First-principles data

MVS predicts that Co2 Mg3 Rh2 Ti1 (P-4m2, tetragonal) has a calculated bandgap energy of 0.00 eV. DFT-HSE06 predicts that MgSeO4 (I-4) has a calculated bandgap energy of 6.13 eV. DFT-r2SCAN gives O3 Ru1 (P6322, hexagonal) a calculated bandgap energy of 0.00 eV. DFT-HSE06 predicts that the (11-20) surface of Ru2Ni2Cu3 (R3m) (5.1 Å film) has a calculated bandgap energy of 0.00 eV. DFT-HSE06 predicts that the (10-10) surface of Ti2Cu3Si (P63/mmc) (8.4 Å film) has a calculated bandgap energy of 0.00 eV. BEEF-vdW gives the (010) surface of As1 Ni1 Sc2 (Amm2, orthorhombic) (3.7 Å thin film) a calculated bandgap energy of 0.00 eV. BLYP predicts that the (100) surface of Au4 Lu1 (I4/m, tetragonal) (9.9 Å thin film) has a calculated bandgap energy of 0.00 eV. DFT-r2SCAN gives the (110) surface of Mo4 Rh1 V5 (P4/mmm, tetragonal) (8.6 Å thin film) a calculated bandgap energy of 0.00 eV. DFT-HSE06 gives Al1 Hg2 Sr2 Zn1 (P-6m2, hexagonal) a calculated bandgap energy of 0.00 eV. HSE12 predicts that the (110) surface of Mo2 Rh1 V3 (P4/mmm, tetragonal) (4.3 Å thin film) has a calculated bandgap energy of 0.00 eV. v2-sregTM predicts that the (010) surface of Zn3In (Cmcm) (12.6 Å film) has a calculated bandgap energy of 0.00 eV. DFT-PBEsol predicts that the (100) surface of Si1 Sn1 (Pmna, orthorhombic) (8.3 Å film with H-terminated surfaces) has a calculated bandgap energy of 0.73 eV.